First-principles data

With DFT-LDA, we obtain for NaZn2AlSe4 (space group Ama2) (remark: doubtful: it includes the strain energy of another functional's geometry) an energy relative to the I-42m ordering of 55.06 meV/atom.
Calculations on the zinc chromium sulfide Zn$_{2}$CrS$_{4}$ (space group Aem2) with r2SCAN+rVV10 (remark: doubtful: it includes the strain energy of another functional's geometry) yield an energy relative to the I-42m ordering of 118.6 meV/atom.
With rVV10, we obtain for the gallium aluminum telluride Ga$_{2}$AlTe$_{4}$ (space group Aem2) (remark: doubtful: it includes the strain energy of another functional's geometry) an energy relative to the I-42m ordering of 18.84 meV/atom.
Calculations on the magnesium thallium hafnium telluride MgTl$_{2}$HfTe$_{4}$ (space group P4/nbm) with SCAN (remark: doubtful: it includes the strain energy of another functional's geometry) yield an energy relative to the I-42m ordering of 4.580 meV/atom.